1. an O vacancy in amorphous In-Ga-Zn oxide (In:Ga:Zn = 1:1:2), mean over samples, Fermi level at the conduction band minimum, against ½O2: HISS (remark: a learned potential made the glass; not checked against measurements) defect formation energy at the lowest-energy site, q = +2 3.32 eV, defect formation energy at the lowest-energy site, q = 0 2.86 eV
2. a-Ta2O5 (4.7 OH/nm²), HfCl4 adsorbed on a full inhibitor layer of (dimethylamino)trimethylsilane (bound by SiMe3(NMe2) + H* → SiC3H9* + C2H7N; 3.9 per nm²), simulation cell cross-section 1.27 nm²: transition-state theory on optB88-vdW//r2SCAN+rVV10 (remark: not checked against measurements; one patch of a glass that a learned potential made; the slab has a lower form; with estimated vibrations) log10 of the molecular desorption rate constant in s⁻¹ at 150 °C 10.6, log10 of the molecular desorption rate constant in s⁻¹ at 250 °C 11.8, log10 of the molecular desorption rate constant in s⁻¹ at 350 °C 12.5
3. a-InGaZnO4 (cooling rate 270 K/ps), Ga atom (bonded to 5 O; 2.61 Å from the defect) at interstitial H (charge +1; as a hydroxyl; nearest metals Ga at 2.5 Å, Ga at 2.6 Å, Ga at 2.7 Å, In at 2.8 Å and Zn at 2.8 Å): HSE06 on r2SCAN geometries (remark: such values missed their lab check; a learned potential made the glass) ⁷¹Ga quadrupolar coupling constant C_Q -34.5 MHz
4. phosphorus at the coincidence-lattice interface of ruthenium (0001) with the titanium-terminated (111) face of TiN, site of lowest segregation energy, one solute atom per 1.01 nm², near-coincidence match of 16:13 surface cells, in-plane rotation 13.9°, misfit accommodated by straining TiN 0.3% and 0.3%: DFT-r2SCAN (remark: an idealized interface, with no sites tried inside the TiN) d_min(P-Ru) at the P solute 2.38 Å, d_min(P-Ti) at the P solute 2.45 Å, Bader charge on the P solute atom -0.54 e, site volume of the P solute from Voronoi tessellation 13.2 Å^3